First-principles data

Task: estimate the HSE06 on r²SCAN geometries result for an O atom (bonded to 2 Ga and 1 Zn; 3.91 Å from the defect) at interstitial H (charge -1; as H on metal; nearest metals Ga at 1.6 Å, Zn at 1.8 Å, Ga at 2.8 Å, Ga at 2.9 Å and Ga at 3.0 Å) in amorphous In-Ga-Zn oxide (In:Ga:Zn = 1:4:1) (remark: such values missed their lab check; a learned potential made the glass; usually not the lowest form at this charge).
Answer: oxygen-17 quadrupolar coupling C_Q 6.05 MHz

Task: estimate the DFT (r2SCAN) result for an O atom (bonded to 3 In and 1 Ga; 3.09 Å from the defect) (the higher in coupling of 2 such) at interstitial H (charge +1; as a hydroxyl; nearest metals Ga at 2.4 Å, In at 2.6 Å, Ga at 2.7 Å, Ga at 3.1 Å and Ga at 3.2 Å) in a-In–Ga–Zn–O with cation ratio In:Ga:Zn = 3:2:1 (remark: such values missed their lab check; a learned potential made the glass; includes a lasting rearrangement of the glass).
Answer: oxygen-17 quadrupolar coupling C_Q 3.57 MHz and quadrupolar asymmetry parameter η_Q 0.38